Simulation summary

Al5PAs3Sb (11-20) (space group R3m) (6.1 Å film) was studied in PET-OMat-S (machine-learned potential), where its surface formation energy equals 0.68 J m⁻².
fcc gold (311) (13.8 Å film) was studied in revPBE (remark: doubtful: it includes the strain energy of another functional's geometry), where its surface formation energy equals 1.07 J m⁻². As measured, Au (fcc, Fm-3m) has a mean surface energy of 1.4 J/m².
Within BLYP, the (100) surface of TiSiO4 (space group Cmmm) (6.3 Å film) (remark: doubtful: it includes the strain energy of another functional's geometry) is found to have a surface formation energy of 0.28 J m⁻².
The (001) surface of B20 RuGe (space group P213) (9.8 Å film) was studied in DFT-LDA (remark: doubtful: it includes the strain energy of another functional's geometry), where its surface formation energy equals 2.06 J m⁻².
HfZrN2 (11-20) (space group P-6m2) (6.3 Å film) was studied in GGA-PBEsol, where its surface formation energy equals 2.78 J m⁻².
GaAl4As3Sb2 (11-20) (space group R3m) (8.3 Å film) was studied in GGA-PBEsol, where its surface formation energy equals 0.63 J m⁻².
Within MEAM (force field), CoFe (100) (space group C2/m) (4.2 Å film) is found to have a surface formation energy of 2.45 J m⁻².
MgTaN2 (110) (space group P4/mmm) (6.5 Å film) was studied in GGA-PBEsol, where its surface formation energy equals 1.39 J m⁻².
GaAl2Sb3 (100) (space group Imm2) (4.4 Å film) was studied in revPBE+D3 (remark: doubtful: it includes the strain energy of another functional's geometry), where its surface formation energy equals 0.64 J m⁻².
Co3Al8 (100) (space group C2/m) (4.0 Å film) was studied in r²SCAN (remark: doubtful: it includes the strain energy of another functional's geometry), where its surface formation energy equals 1.79 J m⁻².
Within GGA-PBEsol, hcp cobalt (10-10) (space group P63/mmc) (10.6 Å film) is found to have a surface formation energy of 2.70 J m⁻². In experiments on Co (β (HCP), P63/mmc), the mean surface energy is 2.1 J/m².
Within DFT-LDA, Zn2AsBr (11-20) (space group R3m) (6.1 Å film) is found to have a surface formation energy of 0.37 J m⁻².
orthorhombic manganese phosphide (100) (space group Pnma) (7.8 Å film) was studied in GGA-PBE, where its surface formation energy equals 2.44 J m⁻².
Ni2AuSn (110) (space group Fm-3m) (8.8 Å film) was studied in GGA-PBE, where its surface formation energy equals 0.97 J m⁻².
Within PET-OMat-S (machine-learned potential), the (100) surface of TiIrSi2 (space group Pmn21) (3.9 Å film) is found to have a surface formation energy of 1.43 J m⁻².
vanadium monosulfide (100) (space group Pnma) (5.8 Å film) was studied in SevenNet-0 (machine-learned potential), where its surface formation energy equals 0.96 J m⁻².